Calculated properties

Formula, Symmetry, Case, Theory, Result, observed
In4P2AsSb, P-4m2, -1.5% biaxial strain in the (001) plane, PBEsol, strain component in the direction normal to (001) 1.640 %, -
rock-salt zirconium carbide, Fm3̄m, -, PBEsol, theoretical density 6.726 g/cc; ⟨dNN⟩ 2.336 Å; unit-cell edge length a 4.671 Å; Zr-site bond length averaged over the 6 nearest neighbours 2.336 Å, "density = 6.5 g/cm³, a = 4.685 Å"